Formula, Symmetry, System, Method, Remark, Result
gas-phase dissociative ionization e⁻ + AlMe2(dmae) → AlMe(dmae) + CH3⁺ + 2 e⁻, -, dmae: 2-dimethylaminoethoxo, r2SCAN-D4//ωB97X-D3(BJ), not checked against measurements, thermochemical threshold energy at 0 K 13.56 eV
HfF4 (amorphous), -, "reaction Hf* + 4 F* + HCl(g) → Hf vacancy + HfF3Cl(g) + HF(g) at a top Hf atom (originally bonded to 6 F), periodic surface cell, 1.39 nm² in area", HSE06-D3(BJ)//r2SCAN+rVV10, r2SCAN+rVV10 missed its lab check on which materials etch; one site of one small amorphous model, overall reaction energy per atom removed 2.85 eV
gas-phase dissociation Mo(CO)2(PMe3)⁻ → Mo(CO)(PMe3)⁻ + CO, -, -, ωB97M-V//ωB97X-D3(BJ), not checked against measurements; far from the other functionals; a ground state's spin is unsure; spin-contaminated, dissociation energy at 0 K 2.52 eV
silicon (Si), Fd-3m, "silicon recoil atom, one simulation of a primary knock-on atom with 4 bonds to silicon, 0 K cell of 144 atoms, launched with 22.6 eV roughly 3° off [-3-1-1] and 57° from head-on toward a bonded neighbor, launch line passing 0.2 Å from the silicon atom 4.5 Å ahead", RPBE on r2SCAN geometries, not checked against measurements, potential energy over the perfect crystal's (at the trajectory's highest frame) 16.56 eV
gas-phase reaction Ta(OMe)5 + SiH4 → TaH(OMe)4 + SiH3(OMe), -, -, transition-state theory on PBE0-D3(BJ), not checked against measurements; the saddle lies below the separated products, log10 of the rate per molecule in s⁻¹ under 100 Pa of the co-reactant (200 °C) -1.3; log10 of the rate per molecule in s⁻¹ under 100 Pa of the co-reactant (300 °C) -0.8; log10 of the rate per molecule in s⁻¹ under 100 Pa of the co-reactant (400 °C) -0.4
"clean Si(001)-2×1, with one As atom just under the site", -, "reaction SiH3CH3(g) → SiH2CH3* + H* (dissociative adsorption) at the two atoms of one dimer (bare Si and bare Si), 2.36 nm² cell", HSE06-D3(BJ)//r2SCAN+rVV10, r2SCAN+rVV10 missed its lab check on barriers; its electronic state is in doubt, activation barrier (from the adsorbed state) 0.48 eV; transition-state energy (relative to the separated reactants) -0.22 eV; reverse barrier 2.02 eV; overall barrier (largest rise from any state to a later one) 0.48 eV
W(110) (clean surface), -, "reaction Ru(EtCp)(NC4H4) → C11H12NRu* + H* (by C-H scission; Ru(EtCp)(NC4H4) = (ethylcyclopentadienyl)(pyrrolyl)ruthenium), 1.13 nm² of surface per supercell", r2SCAN+rVV10, this method missed its lab check on barriers; crowded by its periodic images; the adsorbed molecule has a nearly broken bond, activation barrier (from the adsorbed state) 1.45 eV
amorphous In-Ga-Zn-O (In:Ga:Zn = 3:1:2), -, "O atom (bonded to 2 Ga and 2 Zn; 3.09 Å from the defect) at an O vacancy holding one H (charge +1; as H on metal; the missing O was bonded to 2 In and 1 Ga; nearest metals In at 2.0 Å, In at 2.4 Å, Ga at 2.4 Å, Ga at 3.2 Å and Zn at 3.5 Å)", LAK on r2SCAN geometries, such values missed their lab check; a learned potential made the glass, quadrupole coupling C_Q of ¹⁷O -3.01 MHz
gas-phase reaction Ti(NMe2)3(O2CH) → TiH(NMe2)3 + CO2, -, -, ωB97M(2)//PBE0-D3(BJ), not checked against measurements, activation enthalpy at 298 K (one step) 177.0 kJ/mol
fluorinated (001)-oriented m-ZrO2 slab with 7.5 bridge-bonded F atoms per nm², -, surface O atom (bonded to 4 Zr; 2.5 Å below the surface's top heavy atom; one of 8 alike), PBEsol ΔSCF on r2SCAN+rVV10 geometries, "its lab check passed, but had no case like this", "core-level O 1s binding energy (from the vacuum level, calibrated to one measured line) 536.59 eV; core-level O 1s binding-energy shift (relative to the substrate's own line) 0.38 eV"
reaction Al(iPr-amd)I* → AlI* + iPr-amd* on Al/Ni-terminated NiAl(110), -, "iPr-amd: N,N'-diisopropylacetamidinate", optB88-vdW//rev-vdW-DF2, "the same calculation in rev-vdW-DF2 missed its lab check; a bond is so stretched that an adsorbate may be little more than its pieces; the saddle has no imaginary mode on a rigid slab; the barrier may be far too high, as the path may not begin at the reactant's lowest pose; DFT didn't follow the whole path", activation barrier from the adsorbed reactant 1.01 eV
interstitial H near Si3N4 on polar GaN faces, -, "2.5 Å into the amorphous Si3N4 from interface 2, the N face, (000-1), of GaN against Si3N4, bonded to 1 N at charge +1, bonded to 1 Si at charge -1, Fermi level at the VBM of GaN, against H2 molecules", r2SCAN, one site in one model; its depth differs with its charge; not checked against measurements, formation energy (charge -1) 2.56 eV
N2-for-Te substitution in a suspended 2H-MoTe2 monolayer, -, -, rev-vdW-DF2, -, most stable charge with Fermi level in mid gap 0.00 e
electron-impact fragmentation of SnH2(OH2) gas into the anion SnH2⁻ and the cation H2O⁺, -, -, B2GP-PLYP-D3(BJ)//ωB97X-D3(BJ), not checked against measurements, thermochemical threshold energy at 0 K 11.83 eV
gas-phase reaction Ta(NH2)5 → Ta(NH2)4 + NH2, -, -, a collision-limit estimate on PBE0-D3(BJ), not checked against measurements, log10 of an upper bound on the high-pressure rate constant in s⁻¹ (200 °C) -18.6; log10 of an upper bound on the high-pressure rate constant in s⁻¹ (300 °C) -12.2; log10 of an upper bound on the high-pressure rate constant in s⁻¹ (400 °C) -7.7
amorphous In-Zn-O with In:Zn = 1:3, -, "In atom (neighbours O at 2.02, 2.08, 2.10 and 2.12 Å; nearest metal Zn at 2.88 Å; 2.63 Å from the defect) at an O vacancy (charge +1; the missing O was bonded to 1 In and 3 Zn; nearest metals Zn at 1.9 Å, Zn at 1.9 Å, Zn at 2.5 Å, In at 2.6 Å and In at 3.3 Å)", LAK on r2SCAN geometries, a learned potential made the glass; it may ionize in a larger cell; this form is never the stable one in HSE06, net s spin on the atom (in its PAW sphere) 0.002 electrons; net p spin on the atom (in its PAW sphere) -0.003 electrons; net d spin on the atom (in its PAW sphere) 0.001 electrons
Mo(100) with one Mo atom 3.0 Å below the surface replaced by Al, -, -, r2SCAN+rVV10 on rescaled rev-vdW-DF2 geometries, the same calculation in rev-vdW-DF2 missed its lab check on pure metals, "substitution energy (Al taken from solid Al, Mo returned to solid Mo) -0.70 eV; segregation energy (from the like site 4.6 Å deep, negative if this site is favored) -0.55 eV"
GeAsSe, Pnna, "interstitial Ru, with the pure elements as reservoirs", HSE06, a lower state may be missing; a hybrid suits this metal reservoir poorly; not checked against measurements, formation energy with Fermi level at valence band top (charge -3) 7.58 eV
clean (001) surface of silicon with 2×1 periodicity, -, "reaction SiH2Cl2(g) → SiHCl2* + H* (dissociative adsorption; SiHCl2 goes to the C atom and H to the Si atom) at the two atoms of one dimer (bare Si and bare C), slab model with a 2.36 nm² lateral cell", r2SCAN+rVV10, -, Si-C distance at the transition state (a bond that the reaction forms) 2.76 Å; H-Si distance at the transition state (a bond that the reaction forms) 1.78 Å; Si-H distance at the transition state (a bond that the reaction breaks) 1.56 Å; lower bound on the transition state's imaginary frequency 111 cm-1
NiCl2 bulk, R-3m, etch reaction NiCl2(s) + THF(g) → NiCl2(THF)(g), r2SCAN+rVV10, -, overall reaction energy per atom removed 1.55 eV
otherwise H-saturated Ge(110), -, "reaction Al(CH3)3(g) → Al(CH3)2* + CH3* (dissociative adsorption) at two bonded surface atoms (bare Ge and bare Ge), slab model with a 1.36 nm² lateral cell", r2SCAN+rVV10, not checked against measurements, adsorption energy before reaction (negative if bound) -0.73 eV; reaction energy (from the separated reactants to the product) -1.91 eV
indium phosphide (InP), F-43m, "tensile axis [100], superimposed isotropic tension held at 2 GPa, remaining stresses relaxed, with the hydrostatically expanded crystal as the stress and strain reference", r2SCAN, -, distance between the In-P neighbours that the load stretches most (at 0% tensile strain) 2.584 Å; distance between the In-P neighbours that the load stretches most (at 1% tensile strain) 2.588 Å; distance between the In-P neighbours that the load stretches most (at 2.5% tensile strain) 2.593 Å; distance between the In-P neighbours that the load stretches most (at 5% tensile strain) 2.603 Å; distance between the In-P neighbours that the load stretches most (at 7.5% tensile strain) 2.614 Å; distance between the In-P neighbours that the load stretches most (at 10% tensile strain) 2.627 Å
"p(2×2)-O/Ir(111) (0.25 ML, fcc hollow)", -, "surface Ir atom (bonded to H and 9 Ir, and to Si of the adsorbate; 1.1 Å below the adsorbate-free surface's top heavy atom; one of 2 alike) beside reacted SiH3Cl (split into ClSi (on Ir and O), 2 × H (on Ir) and OH (with O from the slab, with no bond to the surface)), at a coverage of 0.98/nm²", r2SCAN on r2SCAN+rVV10 geometries, other products may be lower, "Bader charge of Ir (ground state) -0.41 e; Bader charge of Ir (with the core hole, counting its charge) -0.53 e; range of the initial-state Ir 4f7/2 shifts over the like atoms (highest less lowest) 0.18 eV"
gaseous CCl2BrI, -, name: bromodichloroiodomethane, ωB97M-V//ωB97X-D3(BJ), -, change in the anion's energy on relaxing from the neutral's geometry -1.02 eV